Computed values

At the Boltzmann equation in the hybrid HSE06 level, monoclinic yttrium vanadium oxide (Y₂VO₅) [No. 15] (remark: without scattering by spins) shows a ratio of κL along the most conductive direction to that along the least conductive at 300 K (Boltzmann transport, HSE06) of 1.25, a HSE06 Boltzmann-transport lattice thermal conductivity κl along the poorest-conducting direction at 300 K of 2.44 W/(m K) and a Tr(κph)/3 at 300 K at the HSE06 level of 2.72 W/(m K).
According to r2SCAN+U, with HSE06's ε∞, tetragonal strontium nickel vanadium oxide (SrNi₂V₂O₈) [No. 110] has a wavenumber of the highest vibrational mode at the Brillouin zone center with TO–LO splitting of 934 cm^-1.
According to r2SCAN+rVV10, the (100) surface of KNbO3 [Amm2] has a surface energy γ of 1.1 J/m².
According to r2SCAN+rVV10, the (010) facet of monoclinic actinium vanadium oxide (AcVO₄) [No. 14] has a surface energy γ of 0.8 J/m².
At the QSGW level, monoclinic SbAsTe₃ [No. 12] shows a calculated VBM–CBM gap of 0.5 eV.
At the Boltzmann equation in r2SCAN, with Cr's mass set to 192.2 level, rhombohedral scandium chromium oxide (Sc₃CrO₆) [No. 148] (temperature: 300, mass of: Cr, mass: 192.2) (remark: without scattering by spins) shows an average lattice thermal conductivity at 300 K (BTE, r2SCAN) with the atomic mass of one element changed of 14.60 W/(m K), a lattice thermal conductivity along the most conductive direction at 300 K (BTE, r2SCAN, atomic mass of one element changed) of 14.95 W/(m K), a lattice thermal conductivity along the least conductive direction at 300 K (BTE, r2SCAN, one element's atomic mass modified) of 13.90 W/(m K), a κ_lat anisotropy ratio (max/min) at 300 K from the r2SCAN phonon BTE with mass substitution on a single element of 1.08, a mean phonon thermal conductivity of the isotopically pure crystal at 300 K from the Boltzmann transport equation in r2SCAN, with the mass of one element altered of 14.72 W/(m K) and an a-axis lattice thermal conductivity κ_lat at 300 K with mass substitution on one element (r2SCAN, phonon BTE) of 14.95 W/(m K).
At the r2SCAN+rVV10 level, Ruddlesden–Popper Dy₂Ti₂O₅S₂ shows a formation energy from the elements of -3.3 eV/atom.
According to DFT (r2SCAN), the (013) surface of Tb2Al [Pnma] has a work function φ of 3.6 eV.
According to DFT (r2SCAN), monoclinic Ca₂Ge₂As₃P [No. 5] has a formation energy from the elements of -0.6 eV/atom.
According to hybrid DFT (HSE06), trigonal Tl₂SnSb₂S₆ [No. 147] has an n-type Fermi surface complexity factor Nv*K* from HSE06 of 1, a HSE06 electron effective mass along the lightest direction of 0.36 m_e, a largest principal electron effective mass (HSE06) of 0.46 m_e, a minimum vertical separation between the two lowest conduction bands near the CBM (HSE06) of 1.26 eV, an assured Fermi surface complexity factor for electrons from HSE06 of 1 and an assured electron DOS mass mde calculated with the HSE06 hybrid functional of 0.39 m_e.
At the hybrid DFT (HSE06) level, orthorhombic MgAl₂SiN₄ [No. 31] shows a calculated lowest direct bandgap of 5.66 eV.
According to DFT (r2SCAN), monoclinic Cr₃S₄ (100) has a surface energy γ of 0.6 J/m².
According to Boltzmann equation in r2SCAN+U, ZnFeF4 [Cmmm] has a coherence fraction κC/κL at 300 K (r2SCAN+U, BTE) of 5.69 % and a r2SCAN+U BTE mode-averaged phonon linewidth normalized by frequency at 300 K of 3.44 %.
According to r2SCANh, tetragonal Zn₂SnGeP₄ [No. 82] has a formation energy from the elements of -0.3 eV/atom.
According to DFT (r2SCAN), the (10-11) surface of MgZn2P2 [P-3m1] has a surface energy γ of 0.6 J/m².
At the r2SCAN+U level, triclinic iron oxide (Fe₁₄O₁₅) [No. 2] shows a V/N of 10 Å^3/atom.